Computed values

[r²SCAN+rVV10] vitreous InGaZnO4, reaction Ga-O + H2O → Ga-OH + H-O of one molecule with one Ga-O bond, at one 1.91 Å bond picked for a low transition state, with the attacked Ga bonded to 5 O, and the leaving O to 2 Ga and 1 In at angles of 104° and 105° to the bond (remark: a learned potential made the glass; other bonds change too): zero-point energy correction to the pre-reaction complex energy (relative to the free gas and the empty glass) = 0.10 eV, ZPE(products) − ZPE(free reactant molecule) − ZPE(empty glass) = 0.12 eV
[HSE06 hybrid DFT] alpha-CaF2, calcium-site vacancy, net spin 0 μB at charge 0 and 1 μB at charge -1 (remark: a lower electronic state was found; other motions may carry the capture; one vibration describes it poorly; such barriers missed their lab check, and real ones can be far lower): nonradiative electron capture barrier in the Marcus approximation, charge state 0 before capture = 0.84 eV
[r²SCAN+rVV10] Sr-doped rocksalt Zn0.67Mg0.33O with 4.17% of the cation sites substituted, stress-free, one quasi-random Zn30Mg16Sr2O48 cell (remark: this method missed its lab check): energy above the wurtzite phase = 34.2 meV per formula unit
[r²SCAN+rVV10] SiO2(101) (α-cristobalite, 4.9 single silanols/nm²), gain peak (mostly the O-H stretch of OH bonded to Ru) in the infrared difference spectrum (after less before, reacting groups only, field normal to the surface, 20 cm-1 line width) of the step O-Ru(C5H5)* + H2O + H2O → O-Ru(OH)* + CpH + H2O (earlier: RuCp2 binds at O-H and loses Cp as CpH), 1.6 nm² cell (remark: such values missed their lab check in r2SCAN+rVV10; the product may have lower forms): harmonic normal-mode frequency = 3818 cm^-1
[r2SCAN meta-GGA] amorphous oxide with a metal composition of In:Ga:Zn = 2:3:1, In atom (with a share of the trapped electrons; neighbours O at 2.10, 2.12 and 2.15 Å; nearest metal In at 2.72 Å; 2.02 Å from the defect) at an O vacancy (charge 0; the missing O was bonded to 3 In; nearest metals In at 1.8 Å, In at 2.0 Å, In at 2.5 Å, Zn at 3.4 Å and Ga at 3.5 Å) (remark: such values missed their lab check, which had only other elements; a learned potential made the glass): C_Q(¹¹⁵In) = -292 MHz, EFG tensor asymmetry = 0.76
[rev-vdW-DF2] the reaction Si3H8* → SiH3SiHSiH3* + H* on Si-terminated Mo5Si3(110) (remark: this method missed its lab check; it probably has a faster way to split; a reactant or product has no intact minimum): apparent activation energy relative to the gas-phase reactant = -1.07 eV
[HSE06 ΔSCF on r²SCAN geometries] amorphous Ga-Zn oxide (Ga:Zn = 2:1), metal with a share of the trapped electrons at interstitial H (charge -1; with two electrons trapped on metals) (remark: not checked against measurements; a learned potential made the glass; without the cell's charged background, about 0.2 eV higher per unit of positive charge; some sites aren't minima in HSE06; most sites include a lasting rearrangement of the glass): average Ga 2p binding energy shift for 39 sites occupied by Ga, with respect to the Ga average in the defect-free film = -0.55 eV, Ga 2p BE shift vs. the defect-free film's Ga mean (lowest of 39 Ga sites) = -1.13 eV, Ga 2p BE shift vs. the defect-free film's Ga mean (highest of 39 sites occupied by Ga) = 0.00 eV, average Ga 2p binding energy shift of the 34 Ga atoms coordinated by 3 O, with respect to the Ga average in the defect-free film = -0.57 eV, average Ga 2p binding energy shift of the 3 Ga atoms coordinated by 4 O, with respect to the Ga average in the defect-free film = -0.47 eV
[r2SCAN meta-GGA] amorphous oxide with a metal composition of In:Ga:Zn = 1:1:2, 11 O atoms (those within 4 Å of the defect) at an O vacancy (charge 0; the missing O was bonded to 2 In, 1 Ga and 1 Zn; nearest metals Ga at 1.6 Å, In at 1.9 Å, Zn at 2.3 Å, In at 2.7 Å and Ga at 3.0 Å) (remark: not checked against measurements; a learned potential made the glass; includes a lasting rearrangement of the glass): average initial-state O 1s core-level binding energy shift relative to the same atoms in the defect-free structure = 0.02 eV
[DFT (PBEsol)] Co [No. 194], step running along the [0001] direction on the (10-10) facet, unreconstructed, one layer high (remark: the same calculation in r2SCAN+rVV10 missed its lab check): step line energy normalised by that of a step running along [-12-10] = 1.22, line energy of an isolated step (extrapolated from terraces 3.7 to 13.5 Å wide) = 160.1 meV/Å
[optB88-vdW//rev-vdW-DF2] reaction Ru(cod)(CO)3* → Ru(cod)(CO)2* + CO* on Ru(0001) precovered with 7.5 NH per nm², 1.59 nm² cell, cod: 1,5-cyclooctadiene (remark: the same calculation in rev-vdW-DF2 missed its lab check on clean surfaces' barriers; it may split as it lands; the layer has a lower arrangement that the search missed): transition-state energy relative to the adsorbed reactant = 0.04 eV
[r2SCAN meta-GGA] Zn4SeS3 [No. 215], titanium incorporated on the zinc sublattice, an ordered alloy: shortest Ti–S bond length, q = +1 = 2.38 Å, Ti off-site displacement, q = +1 = 0.05 Å, shortest Ti–S bond length, q = 0 = 2.46 Å, Ti off-site displacement, q = 0 = 0.04 Å
[r2SCAN meta-GGA] GaAs [No. 216], Si substituting for Ga at the As-core vacancy-type Frank partial dislocation, Burgers vector 1/3⟨111⟩, line along ⟨110⟩, fault plane (111), lowest core structure found, one defect per 16.0 Å of line (remark: this method missed its lab check in Si; includes the potential of a charged line, which depends on the cell): binding energy to the dislocation in charge state +1 (positive = attractive) = 0.41 eV
[HSE06 on r²SCAN geometries] amorphous oxide with a metal composition of In:Ga:Zn = 10:1:1, In atom (bonded to 6 O; 2.60 Å from the defect) at an O vacancy holding two H (charge +2; as one H on metal and a hydroxyl; the missing O was bonded to 2 In and 1 Ga; nearest metals Ga at 1.8 Å, In at 2.0 Å, In at 2.3 Å, In at 3.2 Å and In at 3.5 Å) (remark: such values missed their lab check, which had only other elements; a learned potential made the glass): C_Q(¹¹⁵In) = -120 MHz
[PBEsol on HSE06 geometries] bixbyite Y2O3, zinc incorporated on the yttrium sublattice, charge -2, spin 1/2, on the Y site with 6 O at a mean 2.28 Å, about C1 symmetry, nucleus: Zn with 3 O at 2.00 to 2.07 Å, part of the defect and with the most spin (remark: this charge is never the stable one): quadrupole coupling constant of ⁶⁷Zn = 30.5 MHz, net spin within the atom's Voronoi cell = 0.306 electrons
[r²SCAN+rVV10] zinc blende Zn0.67Mg0.33O doped with La on 4.17% of cation sites, charge-compensated by cation vacancies on 2.08% of cation sites, stress-free, one quasi-random Zn29Mg16La2O48 cell: Q_Bader(Zn), mean = 1.26 e, Q_Bader(Mg), mean = 1.73 e, Q_Bader(La), mean = 2.07 e, Q_Bader(O), mean = -1.43 e
[DFT (PBEsol)] Cl diffusion along the coincidence interface of Ir(111) with bcc Ta(110), matched at 6:5 surface cells, rotated by 19.5°, Ta strained by 0.8% and -1.3% (remark: the same calculation in r2SCAN missed its lab check; an idealized interface; metastable, as the host can rebuild around the defect): vacancy-mediated migration barrier of substitutional Cl on Ir sites along [-101], as an Cl–vacancy pair = 2.84 eV, vacancy-mediated migration barrier of substitutional Cl on Ir sites along [1-21], as an Cl–vacancy pair = 3.17 eV